Calculated properties

formula; symmetry; theory; remark; magnetic moment [μB per atom]
orthorhombic Nd2Rh3Ge5 (neodymium rhodium germanide); Ibam, No. 72; PBE; 4f moments left out; 0.00
cubic intermetallic LuCu4In; F-43m, No. 216; PBE; -; 0.00
monoclinic N3S4Br; P21/m, No. 11; r²SCAN+rVV10; -; 0.00
orthorhombic NaNO2; Pmmn, No. 59; r2SCAN; -; 0.00